DFT results

PBEsol run on IrWO4 (Pmmm) (remark: doubtful: the average over energy may be far from the value at the Fermi level itself, and can even change the other way) finished: DOS within ~0.4 eV of E_F = 0.473 states/eV per atom